DFT results

- Al₂GaRuSc₃Ge₂ (Amm2): r2SCAN ε1 at 633 nm 11, imaginary part of the dielectric constant at a wavelength of 633 nm 20
- AgCu₉ (Cmmm): r2SCAN ε1 at 633 nm -10, imaginary part of the dielectric constant at a wavelength of 633 nm 8.0
- PtY₂As₂ (P6₃mc): r2SCAN ε1 at 633 nm 5.2, imaginary part of the dielectric constant at a wavelength of 633 nm 14
- Ag₂PtBa₂ (C2/m): r2SCAN ε1 at 633 nm 1.2, imaginary part of the dielectric constant at a wavelength of 633 nm 12
- SnV₂Nb (P4/mmm): r2SCAN ε1 at 633 nm 8.5, imaginary part of the dielectric constant at a wavelength of 633 nm 29
- Sn5As4Se (C2/m): r2SCAN ε1 at 633 nm -1.7, imaginary part of the dielectric constant at a wavelength of 633 nm 46
- La6SnS5 (C2/m): r²SCAN+rVV10 ε1 at 633 nm -0.10, imaginary part of the dielectric constant at a wavelength of 633 nm 6.9
- Al₈CoLa₂ (P4/mmm): r2SCAN ε1 at 633 nm 1.7, imaginary part of the dielectric constant at a wavelength of 633 nm 29